First-principles data

| compound | symmetry | system | functional | remark | result | observed |
|---|---|---|---|---|---|---|
| RuV2WO10 | Pmn21 | +3% biaxial strain in the (001) plane | DFT-r2SCAN | - | mean biaxial stress (tension positive) 3.972 GPa | - |
| WTa2 | #139 | - | PET-OMat-S (machine-learned potential) | - | V/N 17.5 Å^3/atom | - |
| SiO2 (silicon(IV) oxide) | #33 | -3% axial strain in the [001] direction | DFT-PBE | - | average electron effective mass 0.54 m0 | SiO2 (amorphous): electron mass = 0.5 m_e (film, tunnelling effective mass, thermally grown thin oxide, Fowler-Nordheim tunnelling) |
| gamma′-tetrairon mononitride | - | NSP calculation | DFT-PBEsol | - | N(E) within ~0.4 eV of EF 2.106 states/eV per atom | - |
| HfAgGa2 | #123 | ε_biax = -3% in the (001) plane | DFT-PBE | - | V/N 17.0 Å^3/atom | - |
| In2AlP2As | #44 | -2% axial strain in the [010] direction | HSE06@PBE | - | calculated E_gap 1.77 eV | - |
| CoNi3Ge2Si2 | #25 | -1.2% axial strain in the [010] direction | DFT-r2SCAN | - | length of lattice vector a 3.134 Å; b-axis length 3.244 Å; c-axis length 18.93 Å; density 7.530 g/cm^3; mean nearest-neighbour (NN) spacing 2.332 Å; shortest Ni nearest-neighbour distance 2.258 Å | - |
| AuCuSnBi | #156 | - | DFT-r2SCAN | - | E_f 0.00 eV per atom | - |
| VMnFe4 | #187 | - | DFT-PBEsol | doubtful | magnetic moment 1.07 μB/atom | - |
| CdZnGe2O6 | #146 | - | DFT-PBE | doubtful: it includes the strain energy of another functional's geometry | E_f -1.43 eV per atom | - |
| WMo2 | P-3m1 | - | DFT-r2SCAN | - | V/N 15.7 Å^3/atom | - |
| clinoenstatite-type magnesium metagermanate | - | uniaxial [001] strain of +3.6%, laterally clamped | DFT (LDA) | - | hole effective mass mh* harmonically averaged over directions 1.971 m0; energy difference ΔE with respect to the unstrained lattice 10.20 meV/atom; applied uniaxial stress (σ > 0 for tension) 8.308 GPa | - |
| GaScO3 | #160 | - | DFT-PBEsol | - | density 4.670 g/cm^3; mean nearest-neighbour (NN) spacing 2.025 Å; length of lattice vector a 3.300 Å; c-axis length 18.40 Å; average distance from the Ga site to its 6 nearest neighbors 2.119 Å | - |
| IrRhNiAl3 | #156 | - | DFT-PBEsol | - | E_f -0.87 eV per atom | - |
| GaSb (gallium(III) antimonide) | - | - | DFT-HSE06 | - | calculated E_gap 0.26 eV | band gap = 0.68 eV (zinc-blende, direct) |
| SrCaTiSnO6 | #82 | ε_biax = -1% in the (100) plane | DFT (LDA) | doubtful | average electron effective mass 0.66 m0 | - |
| Ba3BPO3 | #194 | ε_biax = +1% in the (0001) plane | DFT-PBEsol | - | energy difference ΔE with respect to the unstrained lattice 1.573 meV/atom; mean biaxial stress (tension positive) 1.290 GPa | - |
| W2TeO9 | #65 | - | DFT-PBEsol | - | V/N 14.9 Å^3/atom | - |
| Al2BP3 | #20 | ordered variant in C2221 | PET-OMAD-S (machine-learned potential) | - | V/N 17.0 Å^3/atom | - |
| NaAuH2O2 | #6 | at a pressure of 4 GPa | PET-OMat-S (machine-learned potential) | - | V/N 10.6 Å^3/atom | - |
| ScYN2 | #123 | - | DFT-r2SCAN | - | V/N 13.1 Å^3/atom | - |
| InGa2AlO6 | #8 | at a pressure of 9 GPa | DFT (LDA) | - | calculated E_gap 2.21 eV | - |
| WMoN2 | #25 | - | PBEsol+SOC | - | N(E) within ~0.2 eV of EF 0.528 states/eV per atom; ⟨vF⟩ 5.184 10⁵ m/s | - |
| MnHg2Ga2 | Fmmm | - | MACE-MPA-0 (machine-learned potential) | not the ground state | arithmetic mean of the Voigt and Reuss shear moduli 30.71 GPa; Hill-averaged Young's modulus 76.24 GPa | - |
| Ga3Al2As4Bi | R3m | - | DFT-PBE | doubtful | arithmetic mean of the Voigt and Reuss shear moduli 34.26 GPa; Hill-averaged Young's modulus 85.37 GPa; C11 108.5 GPa; C12 33.10 GPa; C13 26.34 GPa; C33 115.4 GPa | - |
| TaGe2Sb | R3m | - | r²SCAN+rVV10 | - | V/N 20.6 Å^3/atom | - |
| Cr3SnP | #113 | - | MACE-MPA-0 (machine-learned potential) | - | lowest q = 0 optical phonon frequency ν_opt (minus sign if imaginary) 12.69 cm⁻¹ | - |
| Ag2InGaSe4 | I-4 | - | DFT-PBEsol | - | V/N 25.8 Å^3/atom | - |
| Mg5Zn2O7 | #12 | ε_biax = +3% in the (100) plane | DFT-PBEsol | - | hole effective mass mh* harmonically averaged over directions 1.422 m0 | - |
| monoclinic gallia | - | +3% equibiaxial strain in (100), other strain components zero | DFT-PBEsol | - | mean nearest-neighbour (NN) spacing 1.896 Å; shortest Ga nearest-neighbour distance 1.868 Å; largest Ga–ligand distance in the first coordination shell 2.156 Å | - |
| Mg2AgGe | #216 | - | PET-OMat-S (machine-learned potential) | - | E_f 0.01 eV per atom | - |
| Bi2Se3 | - | sheet | DFT-PBEsol | - | conduction band minimum below the vacuum level 4.51 eV | - |